Within DD-r2SCANH with spin-orbit coupling, Cu2MgSiTe2S2 (space group C2) is found to have a calculated band-gap energy of 2.30 eV.
triclinic Zn₇PbSi₈Sb₄As₁₂ (space group P1) was studied in r2SCANh, where its net magnetization equals 0.00 Bohr magnetons per atom.
Within r2SCAN, the (101̄3) surface of trigonal Fe₂Co₃Al (space group P3̄m1) is found to have an E_vac − EF of 4.57 eV.
Within r2SCAN+rVV10, monoclinic NdSeCl (space group P2₁/c) (remark: 4f moments left out) is found to have a net magnetization of 0.00 Bohr magnetons per atom.